InGaZnO₄ in the amorphous phase, Ga atom (bonded to 4 O; 3.92 Å from the defect) at an O vacancy (charge +2; the missing O was bonded to 2 In and 1 Zn; nearest metals In at 2.2 Å, Ga at 2.4 Å, Zn at 2.7 Å, Ga at 3.0 Å and In at 3.0 Å) by LAK on r2SCAN geometries (remark: such values missed their lab check; a learned potential made the glass; the sign means little, as η is near 1) → ⁷¹Ga quadrupole coupling constant (C_Q) -8.8 MHz